First-principles data

Q: What does harmonic transition-state theory on optB88-vdW//rev-vdW-DF2 give for Al(CH3CH(CH3)O)_ads → Al_ads + CH3CH(CH3)O_ads on Al3Ti(110) (Al termination) (remark: the same calculation in rev-vdW-DF2 missed its lab check on barriers)?
A: The log10 kf(200 °C) in s⁻¹ is 6.7, the log10 kf(300 °C) in s⁻¹ is 7.6, the log10 kf(400 °C) in s⁻¹ is 8.3 and the log10(k_rev/s⁻¹) at 300 °C, per site at unit coverages is 7.4.

Q: What does harmonic transition-state theory on optB88-vdW//rev-vdW-DF2 give for SiH2F_ad → SiH2_ad + F_ad on RhSi(011) (MnP-type, Si-terminated, axes b < a < c) (remark: the same calculation in rev-vdW-DF2 missed its lab check on barriers)?
A: The log10 kf(200 °C) in s⁻¹ is 10.7, the log10 kf(300 °C) in s⁻¹ is 11.1, the log10 kf(400 °C) in s⁻¹ is 11.3 and the log10(k_rev/s⁻¹) at 300 °C, per site at unit coverages is 8.4.

Q: What does harmonic transition-state theory on RPBE//rev-vdW-DF2 give for SiH2Cl* → SiHCl* + H* on Ru(0001)?
A: The log10 kf(200 °C) in s⁻¹ is 8.8, the log10 kf(300 °C) in s⁻¹ is 9.5, the log10 kf(400 °C) in s⁻¹ is 10.0 and the log10(k_rev/s⁻¹) at 300 °C, per site at unit coverages is 7.9.

Task: estimate the harmonic transition-state theory on r²SCAN+rVV10//rev-vdW-DF2 result for CH3C(CH2)C(CH2)CH2(a) → CH2C(CH2)C(CH2)CH2(a) + H(a) on the (110) face of CsCl-prototype RuSi terminated by both Ru and Si (remark: the same calculation in rev-vdW-DF2 missed its lab check on barriers).
Answer: log10 kf(200 °C) in s⁻¹ 3.3, log10 kf(300 °C) in s⁻¹ 4.9, log10 kf(400 °C) in s⁻¹ 6.1 and log10(k_rev/s⁻¹) at 300 °C, per site at unit coverages 7.4

Q: What does harmonic transition-state theory on r²SCAN+rVV10//rev-vdW-DF2 give for the reaction SiBrI* → SiBr* + I* on Si-terminated C54-TiSi2(111) (remark: the same calculation in rev-vdW-DF2 missed its lab check on barriers; no saddle, as the path falls straight to the products)?
A: The log10 kf(200 °C) in s⁻¹ is 8.3, the log10 kf(300 °C) in s⁻¹ is 9.1, the log10 kf(400 °C) in s⁻¹ is 9.7 and the log10(k_rev/s⁻¹) at 300 °C, per site at unit coverages is 8.1.

Q: What does harmonic transition-state theory on r²SCAN+rVV10//rev-vdW-DF2 give for the reaction Ir(EtCp)(chd)* + O* → Ir(cyclo[C(CHCH3)CHCHCHCH])(chd)* + OH* on Ir(111) (chd: 1,3-cyclohexadiene) (remark: the same calculation in rev-vdW-DF2 missed its lab check on barriers)?
A: The base-10 logarithm of the per-site forward rate constant in s⁻¹ at 200 °C and unit coverages is -1.5, the base-10 logarithm of the per-site forward rate constant in s⁻¹ at 300 °C and unit coverages is 1.3, the base-10 logarithm of the per-site forward rate constant in s⁻¹ at 400 °C and unit coverages is 3.3 and the log10(k_rev/s⁻¹) at 300 °C, per site at unit coverages is -24.0.

Q: What does harmonic transition-state theory on RPBE//rev-vdW-DF2 give for breakdown of CoH(PF3)2 already adsorbed on cobalt (0001) into CoH(PF3)* and PF3* (remark: an earlier saddle may be higher; the saddle is mainly another motion than the bond's breaking)?
A: The log10 kf(200 °C) in s⁻¹ is 7.2, the log10 kf(300 °C) in s⁻¹ is 8.2 and the log10 kf(400 °C) in s⁻¹ is 9.0.

Q: What does harmonic transition-state theory on optB88-vdW//rev-vdW-DF2 give for the reaction Ta((CH3)3CN)(N(CH3)2)(NH3)* → Ta((CH3)3CN)(N(CH3)2)* + NH3* on N-terminated ε-TaN(10-11) (remark: the same calculation in rev-vdW-DF2 missed its lab check on barriers)?
A: The log10 kf(200 °C) in s⁻¹ is 6.1, the log10 kf(300 °C) in s⁻¹ is 7.6, the log10 kf(400 °C) in s⁻¹ is 8.6 and the log10(k_rev/s⁻¹) at 300 °C, per site at unit coverages is 2.9.